{"formula": "bare cubic TaN(100), distorted", "case": "C atom (bonded to 3 H and C) of intact adsorbed acetic acid, coverage 0.65 per nm²", "xc": "PBEsol ΔSCF on r2SCAN+rVV10 geometries", "remark": "not checked against measurements; the thin slab distorts; the surface is metastable, as it has a lower form; the slab is probably too thin, so it may be 0.4 eV off; at best metastable, as a reacted form is lower", "core-level C 1s binding-energy shift (relative to C bonded to 3 H and C in gaseous AcOH, after adding the adsorbate-free surface's work function) [eV]": -2.30}
{"formula": "clean Si(001)-(2×1) apart from the reaction site", "case": "reaction I* + H* → HI(g) (recombinative desorption) at neighbouring atoms of two dimers in one row (Si-I and Si-H), 2.36 nm² surface cell", "xc": "HSE06-D3(BJ)//r2SCAN+rVV10", "remark": "r2SCAN+rVV10 missed its lab check on barriers; a bare dimer is flat rather than buckled in some state; no saddle was found; the reference surface relaxed to a lower form", "activation barrier [eV]": 2.88}
{"formula": "clean Si(001)-2×1, with one Sn atom in the nearest like top site that isn't bonded to the site", "case": "reaction GeH4(g) → GeH3* + H* (dissociative adsorption) at the two atoms of one dimer (bare Si and bare Si), 2.36 nm² cell", "xc": "transition-state theory on rev-vdW-DF2//r2SCAN+rVV10", "remark": "r2SCAN+rVV10 missed its lab check on barriers", "log10 of the rate of crossing the barrier in s⁻¹ (from the gas at 1 Torr, per free site, 400 °C)": 2.4, "log10 of the rate of crossing the barrier in s⁻¹ (from the gas at 1 Torr, per free site, 600 °C)": 2.5, "log10 of the rate of crossing the barrier in s⁻¹ (from the gas at 1 Torr, per free site, 800 °C)": 2.7, "log10 of the rate of crossing the barrier in s⁻¹ (from the gas at 1 Torr, per free site, 1000 °C)": 2.8, "log10 of the rate constant of crossing the barrier in s⁻¹ (from the adsorbed state, 400 °C)": 9.5, "log10 of the rate constant of crossing the barrier in s⁻¹ (from the adsorbed state, 600 °C)": 10.1}
{"formula": "V_O defect in the interface region of a-Al₂O₃ on a-SiO₂", "case": "d_int = 0.6 Å (in a-Al₂O₃, from interface #1)", "xc": "HISS", "remark": "one site in one model; a lower structure may be missing; the same calculation in HSE06 missed its lab check", "transition level above valence band of amorphous Al2O3 (+2/0) [eV]": 3.36}
{"formula": "TlCu₂Se₂", "sg": "I4/mmm", "case": "r2SCAN lattice parameters and atomic positions", "xc": "LAK", "mean Fermi velocity [×10⁵ m/s]": 4.09}
{"formula": "CH2CNCH2 adsorbed on Si-terminated NiSi2(111)", "xc": "optB88-vdW//rev-vdW-DF2", "remark": "the same calculation in rev-vdW-DF2 missed its lab check", "formation energy (against CH4(g), NH3(g) and H2(g)) [eV]": 3.93}
{"formula": "BuNH2 adsorbed on amorphous HfO2 with 6.7 OH per nm²", "case": "molecularly adsorbed at 0.84 per nm²", "xc": "r2SCAN+rVV10", "remark": "not checked against measurements; one small patch, and a learned potential made the glass", "adsorption energy (negative if bound) [eV]": -1.51}
{"formula": "a-SiO₂ surface at a coverage of 4.1 OH/nm²", "case": "band of the C-H stretch of CH3 bonded to N (2 modes per cell) at the reacting site before the step O-H* + O-SiMe2(NMe2)* → (O)2SiMe2* + HNMe2 (earlier: SiMe2(NMe2)2 binds at O-H and loses NMe2 as HNMe2), cell area 1.5 nm²", "xc": "DFT-PBEsol", "remark": "not checked against measurements; one small patch, and a learned potential made the glass; rough, from few k-points", "infrared intensity (per cell, summed over both in-plane directions) [km/mol]": 34}
{"formula": "the gas-phase reaction Al(CH3CH(CH3)O)(CH3)2 + Si(NH2)(OSiH3)3 → Al(CH3)2(NH2) + Si(OSiH3)3(OCH(CH3)2)", "case": "second reactant: a molecular model of an amino group on oxide; surface modeled: silicon oxynitride", "xc": "ωB97X-D3(BJ)", "Al-O distance (reacting bond in the first reactant) [Å]": 1.70, "Al-O Mayer bond order (reacting bond in the first reactant)": 1.14, "Hirshfeld charge on the Al in the first reactant [e]": 0.61, "Si-N distance (reacting bond in the second reactant) [Å]": 1.70, "Si-N Mayer bond order (reacting bond in the second reactant)": 1.31, "Hirshfeld charge on the Si at the reaction site in the second reactant [e]": 0.58}
{"formula": "dititanium nitride (Ti₂N)", "sg": "P4₂/mnm", "case": "oxygen interstitial, energetically preferred site, O with 6 Ti and 2 N neighbors, referenced to O₂ gas", "xc": "DFT (r2SCAN)", "remark": "not checked against measurements", "solution energy (without zero-point energy) [eV]": -4.31, "solution energy (with zero-point energy) [eV]": -4.28}
{"formula": "TiN/AlN/TiN stack in short circuit ((0001)-oriented wurtzite film, Ti-terminated (111) electrodes)", "case": "film: 16 cation layers, single domain, electrodes: cubic (B1) TiN strained to film, interfaces: abrupt", "xc": "PBEsol on r2SCAN+rVV10 geometries", "remark": "not checked against measurements; sensitive to spin", "out-of-plane electric field in the film (negative if it opposes the polarization) [MV/cm]": 0.7}
{"formula": "cobalt disilicide (CoSi₂)", "sg": "Fm-3m", "case": "free-standing (111) slab, 3.07 nm thick,, 30-atomic-layer slab, Si-terminated on both sides, unrelaxed spacing of 0.77 Å to the subsurface Co layer, ordered N adlayer of 8.2 atoms/nm² on the top surface", "xc": "PBEsol on rescaled r2SCAN geometries", "density of states at the Fermi level (per atom of the conductor) [states/(eV atom)]": 0.387}